- KRbSn2O3 in No. 166: DFT (PBEsol) hole mass (harmonic mean over directions) 0.180 m_e, median energy of the optical transitions 4.150 eV
- CdSc2SiO6 in No. 146: MACE-MPA-0 (machine-learned potential) volume 11.1 Å³/atom
- TiNbCu4Al2 in No. 123, +2% biaxial strain in the (001) plane, other dimensions held: r2SCAN meta-GGA density of states within about 0.4 eV of the Fermi level 0.513 states/eV per atom, spin polarisation near the Fermi level 4.50 %, largest spin moment on one atom 0.758 μB, mean in-plane stress, positive in tension 5.770 GPa
- Fe13Ge3 in No. 221: HSE06 hybrid DFT (remark: doubtful) volume 12.7 Å³/atom
- PbZn2SnS4 in No. 47: optPBE-vdW volume 22.0 Å³/atom
- LaCmBr3Cl3 in No. 174, +3% uniaxial strain along [11-20], other dimensions held: HSE06 hybrid DFT theoretical band gap 4.93 eV
- TaS2, sheet, -1.2% uniaxial strain in its plane, at right angles to a shortest lattice vector: WC density of states within about 0.2 eV of the Fermi level 0.766 states/eV per atom
- CdHgMgTe3 in No. 107, at 1 GPa: DFT (PBEsol) volume 26.2 Å³/atom